DFT results

We ran PET-MAD, by classical dynamics on Li3ZnInS4 [Pc, #7] (element: Li, temperature: 600, vacancies: 2) and found that its log₁₀ of the lithium self-diffusion coefficient (or its upper limit) from molecular dynamics with a universal machine-learning potential at 600 K with 2% of Li sites vacant is -5.45 cm²/s, its log₁₀ σ_Li (ionic, 600 K, 2% of Li sites vacant, universal-potential MD, value or upper limit) is -0.46 S/cm and its Arrhenius barrier E_act for Li diffusion at a vacancy fraction of 2% on Li sites, by MD with a universal ML force field is 0.28 eV.